## TlSr2AsI2 (space group P-6m2), biaxial ε_∥ = +2.25%, (0001) plane
DFT (PBE) results
strain perpendicular to the (0001) plane: -1.240 %